Calculated properties

- interstitial Cl in amorphous In-Ga-O with an In/Ga atomic ratio of 1/1, EF at the CBM, referenced to ½Cl2: DD-PBE0 (remark: a learned potential made the glass; not checked against measurements) standard deviation of the defect formation energy across sites (q = -1) 0.31 eV
- breaking of the Ge-O bond in a cluster model of GeO2, Ge(OH)3-OGe(OH)3, on reaction with OH⁻ in the aqueous phase, 2 extra explicit H2O, [etchant] = 1 M, associative pathway: B3LYP-D4/C-PCM (remark: this method missed its lab check) increase in Gibbs energy at 25 °C across the pair of points setting the barrier in ωB97M-V 23.5 kJ/mol
- rearranged configuration of a-Ta2O5 with surface OH after HCl adsorption at 4.7 molecules/nm², reaction HCl(g) → HCl(surface, split or whole), 1.27 nm² supercell: rev-vdW-DF2//r²SCAN+rVV10 (remark: not checked against measurements; a rebuilt layer, which a real surface needn't reach; one patch of a glass that a learned potential made; the starting surface has a lower form) avg. reaction energy, zero to current coverage -0.92 eV, coverage-averaged reaction energy, 3.1 nm⁻² → this coverage -0.55 eV
- the product complex of the gas-phase ligand exchange NiCl2 + Al(C2H5)3 → Ni(C2H5)Cl + Al(C2H5)2Cl, triplet: PW6B95-D3(BJ)//ωB97X-D3(BJ) (remark: not checked against measurements) enthalpy change from the free reactants at 298 K -176.8 kJ/mol
- wurtzite AlN [P63mc], Hf on Al's site next to O on N's site, charge 0, atom: Hf with 4 N at 2.03 to 2.93 Å and 1 O at 2.11 Å, part of the defect: r2SCAN QTAIM atomic charge of Hf in the ground state 1.87 e
- non-crystalline In–Ga–Zn oxide with [In]:[Ga]:[Zn] = 3:1:1, 98 O atoms, defect-free, melt-quenched sample 6: r²SCAN with semicore states (remark: such values missed their lab check; a learned potential made the glass) absolute oxygen-17 quadrupolar coupling C_Q averaged over all oxygen atoms 3.36 MHz, ¹⁷O QCC C_Q (mean magnitude over the 43 oxygen atoms coordinated to 3 metal centers) 4.65 MHz, ¹⁷O QCC C_Q (mean magnitude over the 55 oxygen atoms coordinated to 4 metal centers) 2.35 MHz
- zinc-blende cadmium telluride, Ta replacing Cd, M_tot = 0 μ_B at q = +3, M_tot = 1 μ_B at q = +2: HSE06 (remark: such energies were too low in their lab check) vertical emission energy for recombination of a conduction band electron with the defect in charge state +3 1.01 eV, vertical excitation energy from the VBM to the defect level, initial charge state +3 0.50 eV
- O on N's site with added H near the interface of pseudomorphic Al0.25Ga0.75N on GaN(0001), 3.4 Å into the Al0.25Ga0.75N from interface 1, the Ga face, (0001), of GaN against Al0.25Ga0.75N: r2SCAN (remark: one site in one model; its depth differs with its charge; not checked against measurements) passivation energy ΔE_pass w.r.t. molecular H2 at EF − E_VBM = Eg/2 in GaN (< 0 if exothermic) 1.30 eV
- hydrogen interstitial (H_i) in amorphous InGaZnO4, N = 168 atoms, sample 5: r²SCAN + transition-state theory (remark: a learned potential made the glass; the activation energy is too high, to judge by measurements) log D (base 10, D in cm²/s) at 100 °C with EF pinned at the CBM and trapping in the -1 charge state -16.9, log D (base 10, D in cm²/s) at 200 °C with EF pinned at the CBM and trapping in the -1 charge state -13.7, log D (base 10, D in cm²/s) at 300 °C with EF pinned at the CBM and trapping in the -1 charge state -11.6
- vacant O site near the junction of Al2O3 with the (001) surface of Si, 0.5 Å into the amorphous Al2O3 from interface 2, the lower (001) face of Si against Al2O3, at a site bonded to 1 Al + 1 Si, Fermi level at the VBM of Si, against O2 molecules: r2SCAN (remark: one site in one model; includes a wider rearrangement of the stack; not checked against measurements) defect formation energy in charge state +1 6.25 eV
- c-indium oxide, Ag replacing In, In site in a shell of 6 O, mean radius 2.19 Å, charge states 0 and -1 with net moments of 0 μB and 1 μB respectively: HISS (remark: the host also self-traps holes; such values missed their lab check) free-to-bound emission linewidth at 0 K (hole capture in charge state -1) 0.50 eV
- bare TiSi2 (001) substrate (C54 phase), Si atom (bonded to 2 H and 2 N, and to Si and 2 Ti of the surface) of intact adsorbed SiH2(NHtBu)2, surface coverage 0.64 nm⁻²: RPBE ΔSCF on r²SCAN+rVV10 geometries (remark: its lab check passed, but had no case like this; the thin slab distorts; the surface is metastable, as it has a lower form; at best metastable, as a reacted form is lower) Si 2p3/2 BE (vs. EF, one-point calibration to experiment) 101.25 eV, silicon 2p3/2 core-electron binding energy shift (ΔCEBE) from the same level in the substrate 2.17 eV
- amorphous Ga-Zn-O with Ga:Zn = 1:2, Ga atom (bonded to 4 O at 1.83 to 1.87 Å), defect-free, melt-quenched sample 3: LAK on r²SCAN geometries (remark: such values missed their lab check; a learned potential made the glass; the sign means little, as η is near 1) gallium-71 quadrupolar coupling C_Q 9.7 MHz
- a single Cr adatom on Si(100)-(2×1), with one Cl on each dimer atom: r²SCAN+rVV10 (remark: this method missed its lab check on barriers; the adatom is metastable, as it's lower once it enters or rearranges the surface; may depend on the cell and k-mesh) adatom migration barrier for hopping in the most favourable direction 0.190 eV
- InSb (F-43m) with S on 6.25% of the Sb sites (9.0×10²⁰ cm⁻³), periodic array of neutral dopants, at the undoped r2SCAN+rVV10 lattice, no spin-orbit coupling: r2SCAN (remark: the same calculation in HSE06 missed its lab check) Moss–Burstein shift from rigid-band filling of the pure host to the same electron concentration 1.156 eV, optical effective mass of the undoped host in the rigid-band approximation at the same electron concentration 0.205 m₀, unscreened plasma frequency ħω_p (rigid-band model of the undoped host, same electron density) 2.46 eV
- GaN(10-10), with one NH2 on each top Ga and one H on each top N, surface Ga atom (bonded to 3 N, and to O of the adsorbate; 1.9 Å below the adsorbate-free surface's top heavy atom) beside reacted O3 (split into H2NO (with NH2 from the slab, with no bond to the surface) and O2 (on Ga)), coverage 1.01 per nm²: r²SCAN ΔSCF on r²SCAN+rVV10 geometries (remark: its lab check passed, but had no case like this; other products may be lower) gallium 2p3/2 core-electron binding energy shift (ΔCEBE) from the same level in the substrate 0.18 eV, Ga 2p3/2 BE shift from the substrate line (initial-state part only) -0.01 eV, final-state contribution to the Ga 2p3/2 core-level shift relative to the substrate peak 0.19 eV
- HfZrO4 [Pc], N on O's site, on the O site with 2 Hf + 1 Zr neighbours at a mean 2.11 Å, net spin 1 μB at charge 0 and 0 μB at charge -1, in a metastable form at charge -1: DD-r²SCAN (remark: one charge is never the lowest (negative U); such values missed their lab check) free-to-bound emission linewidth at 0 K (electron capture in charge state 0) 0.54 eV
- Y substituting for Hf at the (011) twin boundary in monoclinic HfO2, in charge state -1, with 1.13 nm² of boundary area per solute atom: HSE06 (remark: not checked against measurements; no finite-size charge correction; the two grains differ in potential) min E_seg vs. substitutional solute in bulk HfO2 (E_seg < 0: segregation favored) -0.94 eV
- clean InP(110) surface, reaction As(CH3)3(g) → As(CH3)2* + CH3* (dissociative adsorption; As(CH3)2 goes to the P atom and CH3 to the In atom) at two bonded surface atoms (bare In and bare P), cell area 1.47 nm²: transition-state theory on RPBE//r²SCAN+rVV10 (remark: r2SCAN+rVV10 missed its lab check on barriers; a higher saddle may lie on the way; a lower path may exist) lg(r/s⁻¹) per vacant site for reaction from the gas phase at 400 °C and 1 Torr -15.5, lg(r/s⁻¹) per vacant site for reaction from the gas phase at 550 °C and 1 Torr -12.3, lg(r/s⁻¹) per vacant site for reaction from the gas phase at 700 °C and 1 Torr -10.0, base-10 log of the elementary-step rate constant, in s⁻¹, from the adsorbed initial state at 400 °C -5.1
- (0001)-oriented β-Si3N4 covered by NH2 and NH species at respective areal densities of 6.0 and 6.0 per nm², etch step (*N)2(*NH)SiBr + H2O(g) → (*N)2(*NH)Si(OH) + HBr(g) (H2O replacing Br), cell area 1.50 nm²: transition-state theory on RPBE//r²SCAN+rVV10 (remark: r2SCAN+rVV10 missed its lab check on barriers; the saddle may be that of another motion) log10 of the rate of passage through the TS in s⁻¹ per free site from the gas-phase reactant at 1 Torr and 25 °C -16.3, log10 of the rate of passage through the TS in s⁻¹ per free site from the gas-phase reactant at 1 Torr and 250 °C -7.8, log10 of the rate of passage through the TS in s⁻¹ per free site from the gas-phase reactant at 1 Torr and 600 °C -3.1
- In-on-Si substitutional defect near the amorphous SiO2/amorphous InGaZnO4 heterointerface, a-SiO2 side, 5.8 Å from interface 2, site with 4 O nearest neighbors: HSE06 (remark: one site in one model) M_tot (spin) for charge state +1 0.00 μ_B, nearest-neighbor distance of the In atom, to O, charge state +1 1.965 Å, IAO partial charge on In (charge state +1) 1.39 e
- OH-terminated α-cristobalite SiO2(101) bearing 4.9 single Si–OH groups per square nanometer, C atom (in C8H17FeN2; bonded to 2 N and C) of the adsorbed product of the step O-H* + Fe(iPr-amd)2 → O-Fe(iPr-amd)* + HiPr-amd (iPr-amd = N,N'-diisopropylacetamidinato), surface coverage 0.61 nm⁻²: r²SCAN on r²SCAN+rVV10 geometries (remark: the product may have lower forms; less sure, as electrons probably drifted into a level that the hole pulls down) atoms-in-molecules (AIM) charge on C with the core vacancy present and its charge counted -0.21 e, number of electrons gained by the adsorbate on core-hole formation from Bader analysis, which overestimates the charge transfer 0.16
- CH3CH(CH3)NH adsorbed on Al-terminated Ni2Al3(10-11): rev-vdW-DF2 d(N_ads–Al_surf), shortest 2.02 Å, C-C bond length of the adsorbed species 1.53 Å, d_C–N of the adsorbed species 1.49 Å
- AlBrCl2* → AlBrCl* + Cl* on the Al-terminated D0₂₃ ZrAl3(110) surface: RPBE//rev-vdW-DF2 (remark: this method puts whole depositions too far uphill) reaction energy for separately adsorbed reactants and products -0.12 eV